{"compound": "F on O's site in amorphous InGaZnO4 of low density (5.53 g/cm³)", "system": "at an O site originally bonded to Ga at 1.86 Å, Zn at 1.96 Å, In at 2.11 Å", "method": "r2SCAN meta-GGA", "remark": "a learned potential made the glass; not checked against measurements; one site in one model", "reaction energy of filling the O vacancy (negative if favourable) (from ½F2, charge 0 when empty and +1 when filled, Fermi level at the conduction band minimum) [eV]": -4.69, "reaction energy of filling the O vacancy (negative if favourable) (from ½F2, charge +2 when empty and +1 when filled, Fermi level at the conduction band minimum) [eV]": -4.46}